When Nb2Co3Al (Cmmm) is calculated with MACE-MPA-0 (machine-learned potential), the formation energy per atom is -0.23 eV per atom.
We ran r2SCAN meta-GGA on Au5Al (P4/mmm) and found that its lattice constant a is 3.484 Å, its unit-cell edge length c is 8.487 Å, its crystallographic density Dx is 16.31 g/cc, its nearest-neighbor distance averaged over all atoms is 2.756 Å, its shortest Au–neighbor distance in the first coordination shell is 2.684 Å and its distance from gold to the furthest atom in its first coordination sphere is 3.484 Å.
We ran SevenNet-0 (machine-learned potential) on Ag5Mn2Sb (I4mm) (remark: doubtful: it relaxed to a cell whose proportions differ from the given one's by over 8%) and found that its min. optical phonon freq. at Γ (imag. as negative) is 42.01 1/cm.
We ran rev-vdW-DF2 on InAlS2 (Ima2) and found that its formation energy per atom is -0.92 eV per atom.
We ran PET-OMat-S (machine-learned potential) on CaTeSe2 (P4mm) and found that its formation energy per atom is -0.81 eV per atom.
We ran PET-OMat-S+D3(BJ) (machine-learned potential) on C6H3Cl2NO2 (P2_1/m) (P = 2 GPa) (remark: without LO-TO splitting) and found that its maximum zone-center phonon frequency (no LO-TO splitting) is 3187 1/cm.
When Hf2ReS3Se3 (Cm) is calculated with HSE06+D3(BJ), the average volume per atom is 20.4 Å3/atom.
When ZrTaAg8 (C2/m) is calculated with DFT (PBEsol), the θD^el is 251.4 K.
When In7N3P3As (Imm2) is calculated with SOGGA (remark: doubtful: it includes the strain energy of another functional's geometry), the formation energy per atom is 0.03 eV per atom.
When C12H8Br2AgN4 (P-1) (same cell size and shape as C12H8Br2CuN4) is calculated with N12 (remark: doubtful: a missing or small moment may come from starting with too little spin, or none), the N(E) within ~0.4 eV of EF is 0.104 states/eV per atom.
We ran DFT-LDA on CuCNO (P6_3mc) and found that its calculated direct gap Eg,dir is 1.519 eV.
When CoAg2CuSn4 (P3m1) is calculated with r2SCAN meta-GGA, the formation energy per atom is 0.10 eV per atom.
We ran HSEsol on C7H7IN2S (P-1) (P = 2 GPa) and found that its calculated Eg is 3.93 eV.
When CoAgSn6 (R-3) is calculated with PET-OMat-S (machine-learned potential), the G_VRH is 14.83 GPa, the E_VRH is 40.43 GPa, the elastic modulus C11 is 83.34 GPa, the elastic modulus C12 is 50.60 GPa, the elastic modulus C13 is 43.40 GPa and the elastic modulus C33 is 44.62 GPa.
When KAlSe2 (I-42d) (P = 4 GPa) is calculated with GLLB-SC, the calculated Eg is 5.01 eV.
We ran r2SCAN meta-GGA on Cd5PbS3Se3 (P3m1) (same cell size and shape as Cd5HgS3Se3) and found that its nearest-neighbor distance averaged over all atoms is 2.561 Å and its ⟨dNN⟩ (Pb site, 4-fold coordination) is 2.813 Å.
When VAu2Ag6 (C2/m) is calculated with optPBE-vdW (remark: not the ground state; doubtful: it includes the strain energy of another functional's geometry), the formation energy per atom is 0.09 eV per atom.
We ran r2SCAN meta-GGA on GeSiO4 (Fdd2) (under uniaxial strain of -1.5% in the [001] direction) and found that its elastic strain energy is 0.810 meV per atom and its axial stress under uniaxial loading (tensile positive) is -1.021 GPa.
We ran SOGGA on YTaN2O (Pmc2_1) (P = 10 GPa) and found that its CBM effective mass is 1.33 m0.
We ran TM on B8P6SbAs (Amm2) and found that its hole effective mass mh* harmonically averaged over directions is 0.279 m0.
When NaLiNb2Te4 (P-3m1) is calculated with r2SCAN meta-GGA, the average volume per atom is 24.1 Å3/atom.
When Na2NiPbO4 (P2/m) is calculated with r2SCAN meta-GGA, the CBM effective mass is 0.39 m0.
We ran r2SCAN+rVV10 on WSe2 (P-6m2) (P = 1.5 GPa) and found that its relative change in volume ΔV/V0 is -3.370 %.
We ran r2SCAN meta-GGA on Lu3InC (Pm-3m) (ε_biax = +1.6% in the (110) plane, all other strains zero) and found that its N(E) within ~0.2 eV of EF is 0.098 states/eV per atom and its average in-plane stress (tensile positive) is 3.648 GPa.
We ran MACE-MPA-0 (machine-learned potential) on Mg2AgAlTe4 (I-42m) and found that its elastic modulus C44 is 18.79 GPa, its νH is 0.348, its longitudinal acoustic velocity (polycrystalline average) is 3.507 km/s, its transverse sound velocity vt of the polycrystalline aggregate is 1.694 km/s and its θD^el is 176.7 K.
When SnBiSe3 (R-3) is calculated with r2SCAN+rVV10, the calculated Eg is 0.37 eV.
When IrNiCu2 (C2/m) is calculated with PET-OMat-S (machine-learned potential) (remark: without LO-TO splitting), the maximum zone-center phonon frequency (no LO-TO splitting) is 254 1/cm.
When Sc2MnPt9 (I4/mmm) (ordered, space group I4/mmm, 56% unlike pairs) is calculated with r2SCAN meta-GGA, the formation energy per atom is -0.92 eV per atom.
We ran HSE06 hybrid DFT on L21 MnCo2Sb and found that its calculated Eg is 0.00 eV.
When Al6Si5 (R-3c) is calculated with r2SCAN meta-GGA, the average volume per atom is 19.2 Å3/atom.
We ran DFT-LDA on AgCu (P4/mmm) and found that its average volume per atom is 13.6 Å3/atom.
When Hf4CoCu3 (Pmm2) is calculated with MVS, the calculated Eg is 0.00 eV.